First-principles data

Crystal, Symmetry, Case, Functional, Remark, Result
surface reaction HCHO_ads → CH2_ads + O_ads on Mo(110) with 6.2 × 10¹⁴ cm⁻² of preadsorbed I, -, slab area 1.12 × 10⁻¹⁴ cm² per cell, RPBE//rev-vdW-DF2, any barrier to entering the layer is left out, energy of the transition state relative to the gas-phase reactant 0.11 eV
"bare θ-TaN(0001), Ta termination", -, "ordered monolayer of the thiol C6H6S (R-SH → RS* + ½ H2, R = phenyl), surface density 4.48 molecules per nm², 2 in each cell", rev-vdW-DF2, "not checked against measurements; the uncoated surface has a lower, rebuilt form; a ring has leant over, and binds through its carbons", "reaction energy per molecule (from the uncoated surface and the gas, negative if favourable) -3.40 eV; reaction energy per area (from the uncoated surface and the gas, negative if favourable) -15.3 eV/nm²"
Ti2AlN, P63/mmc, "Pd migration by the vacancy mechanism, on Al's site, paired with a vacancy of Al", DFT (r2SCAN), not checked against measurements; activation energies built on it missed their lab check, migration barrier (within the (001) plane) 0.84 eV; top of the highest hop in which the guest moves (above the lowest guest-vacancy pair) 0.76 eV
amorphous InGaO_x (In/Ga = 1/5), -, "Ga atom (neighbours O at 1.82, 1.84 and 1.88 Å; H at 1.59 Å; nearest metal Ga at 2.87 Å; 1.59 Å from the defect) at an O vacancy holding two H (charge +2; as one H on metal and a hydroxyl; the missing O was bonded to 3 Ga; nearest metals Ga at 1.8 Å, Ga at 2.1 Å, Ga at 2.1 Å, Ga at 3.1 Å and Ga at 3.6 Å)", LAK on r2SCAN geometries, such values missed their lab check; a learned potential made the glass, quadrupole coupling C_Q of ⁷¹Ga 17.5 MHz; field-gradient asymmetry η 0.59
ZB gallium monoarsenide, -, "(B_Ga + v_Ga) complex, charge 0, spin 3/2, about Cs symmetry, nucleus: Ga with 4 As at 2.44 to 2.49 Å, 2.49 Å from the atom with the most spin, mean of 2 alike", PBEsol on HSE06 geometries, the ground state is unsure; not a gapped ground state in this method; the isotropic part lacks core polarization, isotropic ⁶⁹Ga hyperfine coupling a -8.42 MHz; axial ⁶⁹Ga hyperfine coupling b (A∥ = a + 2b) 1.48 MHz
uncovered (111) face of rhodium, -, "loss peak (mostly the umbrella of CH3 bonded to C) in the infrared difference spectrum (after less before, reacting groups only, field normal to the surface, 20 cm-1 line width) of the step Et* + H* → C2H6 (earlier: C2H6 dissociates at a bond to H), computational cell 1.0 nm² in area", r2SCAN+rVV10, such values missed their lab check in r2SCAN+rVV10; the product may have lower forms, harmonic wavenumber 1399 cm-1
N-on-O substitutional defect near the amorphous Al2O3/amorphous InGaZn4O7 heterointerface, -, "z = 2.3 Å into a-Al2O3 (z = 0 at interface 1), bonding neighbors: 4 Al", TASK, one site in one model; a metastable level in HSE06; includes a wider rearrangement of the stack; not converged with the cell's size; its depth differs with its charge; the same calculation in HSE06 missed its lab check, transition level above valence band of amorphous InGaZn4O7 (+3/+2) 1.02 eV
Ru (elemental ruthenium), "P6_3/mmc, hexagonal", "Cu-S complex formed by replacing two Ru atoms with one Cu and one S, 96-site cell, d_pair = 2.86 Å, site-to-site distance 2.71 Å, 3 host neighbors in common", DFT (r2SCAN), this method missed its lab check on indium's pairs in Cu and Ag, binding energy (positive if they attract) 0.316 eV
"amorphous mixed oxide of indium, gallium and zinc in the atomic proportions 2:1:2", -, "O atom (bonded to 2 Ga and 2 Zn; 3.45 Å from the defect) at an O vacancy holding two H (charge +2; as one H on metal and a hydroxyl; the missing O was bonded to 2 In and 1 Zn; nearest metals In at 1.8 Å, Zn at 2.5 Å, Zn at 2.7 Å, In at 2.8 Å and Zn at 3.2 Å)", DFT (r2SCAN), such values missed their lab check; a learned potential made the glass; the structure isn't a minimum in HSE06; includes a lasting rearrangement of the glass, quadrupole coupling C_Q of ¹⁷O -3.23 MHz; field-gradient asymmetry η 0.81
"amorphous mixed oxide of indium, gallium and zinc in the atomic proportions 1:4:1", -, "Ga atom (bonded to 4 O; 3.83 Å from the defect) at interstitial H (charge +1; as a hydroxyl; nearest metals Zn at 2.5 Å, Ga at 2.5 Å, Ga at 2.6 Å, Zn at 2.6 Å and Ga at 2.7 Å)", HSE06 on r2SCAN geometries, such values missed their lab check; a learned potential made the glass, quadrupole coupling C_Q of ⁷¹Ga 20.0 MHz
"amorphous mixed oxide of indium, gallium and zinc in the atomic proportions 5:1:3", -, "O atom (bonded to 3 In and 1 Zn; 2.70 Å from the defect) at an O vacancy holding one H (charge -1; as H on metal; the missing O was bonded to 4 In; nearest metals In at 1.7 Å, In at 1.8 Å, In at 2.2 Å, In at 2.4 Å and Zn at 3.2 Å)", DFT (r2SCAN), "not checked against measurements; a learned potential made the glass; it may ionize in a larger cell; metals trap two of the electrons, and in HSE06 such forms are almost never as stable as charge +1; without the cell's charged background, about 0.2 eV higher per unit of positive charge; with the core hole its sign may differ", initial-state O 1s binding-energy shift (relative to its element's mean in the defect-free film) -0.17 eV; initial-state O 1s binding-energy shift (relative to the same atom without the defect) -0.01 eV
"Ga:CdSe in the wurtzite (P6₃mc) structure at [Ga] = 4.9×10²⁰ cm⁻³, i.e. 2.78% of the Cd sites", -, "non-SOC calculation, ordered array of charge-neutral dopants, undoped r2SCAN+rVV10 cell parameters", TASK on r2SCAN geometries, not checked against measurements, number of free electrons per dopant 1
amorphous GaZnO_x (Ga/Zn = 1/5), -, "O atom (neighbours Ga at 1.86 Å (which has 4 O), Zn at 1.99 Å (4 O), Zn at 1.99 Å (2 O), Zn at 2.14 Å (5 O); 3.02 Å from the defect) at an O vacancy holding one H (charge 0; as H on metal; the missing O was bonded to 2 Ga and 1 Zn; nearest metals Ga at 1.7 Å, Zn at 2.0 Å, Ga at 2.9 Å, Zn at 3.0 Å and Zn at 3.3 Å)", DFT (r2SCAN), not checked against measurements; a learned potential made the glass; it may ionize in a larger cell; this form is never the stable one in HSE06, isotropic ¹⁷O hyperfine coupling -68.9 MHz; principal ¹⁷O hyperfine value (smallest in size) -62.9 MHz; principal ¹⁷O hyperfine value (middle in size) -63.1 MHz; principal ¹⁷O hyperfine value (largest in size) -80.8 MHz
Ga2O3 in the amorphous state, -, "O atom (bonded to 3 Ga; 2.78 Å from the defect) at an O vacancy holding two H (charge +2; as one H on metal and a hydroxyl; the missing O was bonded to 3 Ga; nearest metals Ga at 1.7 Å, Ga at 2.1 Å, Ga at 2.9 Å, Ga at 3.3 Å and Ga at 3.4 Å)", DFT (r2SCAN), such values missed their lab check; a learned potential made the glass, quadrupole coupling C_Q of ¹⁷O 6.24 MHz; field-gradient asymmetry η 0.88
N-on-O substitutional defect near the amorphous SiO2/amorphous InGaZnO4 heterointerface, -, "interface 1, depth 2.5 Å into a-InGaZnO4, CN(Ga) = 1, CN(In) = 1, CN(Zn) = 1", TASK, one site in one model; the glass itself may hold the carrier; includes a wider rearrangement of the stack; not converged with the cell's size; the same calculation in HSE06 missed its lab check, transition level above valence band of amorphous InGaZnO4 (+2/-1) 0.91 eV
ZrSiO4 (zirconium(IV) silicate), "I4_1/amd, tetragonal", "N_O, charge +3, spin 1, about C1 symmetry, nucleus: O with 1 Si at 1.62 Å and 2 Zr at 2.16 to 2.27 Å, 2.53 Å from the atom with the most spin", r2SCAN on HSE06 geometries, "this charge is never the stable one; a lower, rearranged state exists", quadrupole coupling eQVzz/h of ¹⁷O -2.41 MHz; net spin on the atom (in its Voronoi cell) 0.057 electrons